Calculated properties

Ti6Al2O in P-3m1, (10-10) surface, 9.9 Å film by SCAN+rVV10 (remark: doubtful: it includes the strain energy of another functional's geometry) -> E$_{surf}$ 2.24 J m-2
Hf$_2$ZrNbN$_4$(11$\bar{2}$0) surface in #187, 7.7 Å thick film by hybrid DFT (HSE06) (remark: doubtful: it includes the strain energy of another functional's geometry) -> E$_{surf}$ 2.44 J m-2
Sr2MnO3F in P4/nmm, (100) surface, 9.5 Å film by optB88-vdW (remark: not the ground state; doubtful: it includes the strain energy of another functional's geometry) -> E$_{surf}$ 1.08 J m-2
TiMoAl$_4$(110) surface in #74, 8.2 Å thick film by hybrid DFT (HSE06) (remark: doubtful: it includes the strain energy of another functional's geometry) -> E$_{surf}$ 1.94 J m-2
TiNb$_2$Ge$_2$(100) surface in #127, 6.7 Å thick film by PET-MAD-S 1.6 (machine-learned potential) -> E$_{surf}$ 2.45 J m-2
cubic MnK₂H₆ in #225, (110)-oriented surface, 8.6 Å thick film by MS0 (remark: doubtful: it includes the strain energy of another functional's geometry) -> E$_{surf}$ 0.22 J m-2
W$_3$GeSi$_5$(110) surface in #107, 9.1 Å thick film by DFT (PBEsol) -> E$_{surf}$ 2.40 J m-2
HfZr$_5$C$_4$(100) surface in #12, 13.9 Å thick film by DFT (PBEsol) -> E$_{surf}$ 1.57 J m-2
CaYPd$_4$Al$_2$(11$\bar{2}$0) surface in #187, 8.6 Å thick film by DFT (PBEsol) -> E$_{surf}$ 1.36 J m-2
PdAg2 in Pnma, (001) surface, 4.5 Å film by DFT (PBEsol) -> E$_{surf}$ 1.28 J m-2
Au$_2$PdSn(100) surface in #119, 6.1 Å thick film by r2SCAN+SOC -> E$_{surf}$ 0.95 J m-2
Au$_2$Ag$_3$Zn$_6$(100) surface in #12, 12.5 Å thick film by hybrid DFT (HSE06) (remark: doubtful: it includes the strain energy of another functional's geometry) -> E$_{surf}$ 0.76 J m-2
VPt$_4$Pd$_2$(110) surface in #12, 7.0 Å thick film by rev-vdW-DF2 (remark: doubtful: it includes the strain energy of another functional's geometry) -> E$_{surf}$ 2.19 J m-2
Ag2Al in C2/c, (100) surface, 14.2 Å film by PET-MAD-S 1.6 (machine-learned potential) -> E$_{surf}$ 1.12 J m-2
Rh$_4$NiIn$_5$(110) surface in #123, 6.6 Å thick film by hybrid DFT (HSE06) (remark: doubtful: it includes the strain energy of another functional's geometry) -> E$_{surf}$ 1.25 J m-2
Cd$_3$Se$_2$Te(010) surface in #43, 19.8 Å thick film by hybrid DFT (HSE06) -> E$_{surf}$ 0.26 J m-2
Mn$_2$CoSn(110) surface in #216, 6.3 Å thick film by DFT (PBEsol) (remark: doubtful: the cells may be in different spin or electronic states, so their differences needn't come from the stated change) -> E$_{surf}$ 1.89 J m-2
Y$_2$Pd$_2$Ga(100) surface in #127, 11.2 Å thick film by hybrid DFT (HSE06) (remark: doubtful: it includes the strain energy of another functional's geometry) -> E$_{surf}$ 1.33 J m-2
Mg$_2$ScSn$_3$(100) surface in #65, 4.5 Å thick film by DFT (PBEsol) -> E$_{surf}$ 0.81 J m-2
La$_2$RhAl$_4$Ge$_2$(100) surface in #139, 6.4 Å thick film by PET-OMAD-S (machine-learned potential) -> E$_{surf}$ 1.15 J m-2
Ca3Au9Sn2 in C2/m, (010) surface, 10.4 Å film by hybrid DFT (HSE06) (remark: doubtful: it includes the strain energy of another functional's geometry) -> E$_{surf}$ 0.81 J m-2
NiCu3Al3 in R3m, (11-20) surface, 6.7 Å film by HSEsol (remark: doubtful: it includes the strain energy of another functional's geometry) -> E$_{surf}$ 1.55 J m-2
ScAg$_8$Zn$_2$(110) surface in #12, 11.9 Å thick film by DFT (PBEsol) -> E$_{surf}$ 1.37 J m-2
Ta$_2$Nb$_5$(0001) surface in #166, 19.9 Å thick film by r2SCAN+SOC -> E$_{surf}$ 2.89 J m-2
Ti$_2$Ge(101) surface in #140, 11.7 Å thick film by DFT (PBEsol) -> E$_{surf}$ 2.06 J m-2
CoNi$_5$Zn$_6$(010) surface in #65, 5.8 Å thick film by SOGGA (remark: doubtful: it includes the strain energy of another functional's geometry) -> E$_{surf}$ 2.00 J m-2
SrCuBiS$_3$(010) surface in #11, 7.9 Å thick film by SevenNet-l3i5 (machine-learned potential) -> E$_{surf}$ 0.43 J m-2
FeBi$_2$(101) surface in #140, 10.9 Å thick film by DFT (PBEsol) -> E$_{surf}$ 0.46 J m-2
HfZrAuAg(110) surface in #99, 7.3 Å thick film by HSEsol (remark: doubtful: it includes the strain energy of another functional's geometry) -> E$_{surf}$ 1.82 J m-2
ZnAlNO(100) surface in #29, 8.2 Å thick film by DFT (r2SCAN) -> E$_{surf}$ 1.71 J m-2
LaYPd$_2$In$_4$(010) surface in #38, 6.8 Å thick film by hybrid DFT (HSE06) (remark: doubtful: it includes the strain energy of another functional's geometry) -> E$_{surf}$ 1.13 J m-2
Ra$_2$Sn(311) surface in #225, 10.2 Å thick film by PET-MAD-S 1.6 (machine-learned potential) -> E$_{surf}$ 0.46 J m-2